Calculated properties

clean α-Al2O3(0001) slab, Cl atom (in Cl2OW; bonded to W) of reacted WOCl4 (split into Cl2OW (on Al and O) and 2 × Cl (on Al)), 0.73 nm⁻² coverage by r²SCAN ΔSCF on r²SCAN+rVV10 geometries (remark: not checked against measurements; other products may be lower) → Cl 2p3/2 BE shift, initial-state part (reference: Cl bonded to W in gas-phase WOCl4) -0.87 eV